DFT results

compound; symmetry; method; result
Cs2PdI5Br; Fmm2; HSE06 hybrid DFT; calculated direct band gap 1.27 eV
CsAu2As; P4/nmm; HSE06 hybrid DFT; calculated direct band gap 1.27 eV
Au1 H1 P1; R-3m, no. 166; HSE06 hybrid DFT; calculated direct band gap 2.43 eV
cubic double perovskite Cs2InSbBr6; -; HSEsol; "calculated direct band gap 0.34 eV; mass per unit volume 4.21 g/cc; energy relative to competing phases 96 meV atom⁻¹"
Co5 Na1 O6; P1, no. 1; r2SCAN+U; calculated direct band gap 1.26 eV
Cr1 Cu1 P2 S6; Cc, no. 9; GGA-PBE; calculated direct band gap 1.24 eV
Ag1 Hg2 In1 Te4; I-4, no. 82; HSEsol; "calculated direct band gap 0.42 eV; mass per unit volume 7.05 g/cc; energy relative to competing phases 2 meV atom⁻¹"
P3 Rb1 Zn4; P4/mmm, no. 123; HSE06 hybrid DFT; calculated direct band gap 0.99 eV